Computed values

the gas-phase dissociation BEt2Cl → BEtCl + C2H5 / CCSD(T)//ωB97X-D3(BJ) (remark: not checked against measurements) / bond dissociation energy at 0 K 4.33 eV
the gas-phase dissociation SeH(OtBu) → SeH + OtBu / B2GP-PLYP-D3(BJ)//ωB97X-D3(BJ) (remark: not checked against measurements) / bond dissociation energy at 0 K 2.22 eV
gas-phase dissociation HfCl2(NMe2)2 → HfCl2(NMe2) + NMe2 / PBE0-D3(BJ)//ωB97X-D3(BJ) (remark: not checked against measurements) / bond dissociation energy at 0 K 4.01 eV
the gas-phase dissociation nBuSH → nBu + SH, parent molecule: 1-butanethiol / B2GP-PLYP-D3(BJ)//ωB97X-D3(BJ) (remark: not checked against measurements) / bond dissociation energy at 0 K 3.05 eV
Cl atom loss from gaseous SnClI to form SnI / PBE0-D3(BJ)//ωB97X-D3(BJ) (remark: not checked against measurements) / bond dissociation energy at 0 K 3.81 eV
the gas-phase dissociation HfCp(OH)3 → Hf(OH)3 + Cp / r2SCAN-D4//ωB97X-D3(BJ) (remark: not checked against measurements) / bond dissociation energy at 0 K 3.96 eV
gas-phase dissociation HfH(NMe2) → HfH + NMe2 / PBE0-D3(BJ)//ωB97X-D3(BJ) (remark: not checked against measurements; the spin-orbit correction may lower a closed shell slightly too much) / bond dissociation energy at 0 K 4.08 eV
CH2F + CH3 dissociation channel of the isolated C2H5F molecule, parent molecule: fluoroethane / B2GP-PLYP-D3(BJ)//ωB97X-D3(BJ) (remark: not checked against measurements) / bond dissociation energy at 0 K 3.83 eV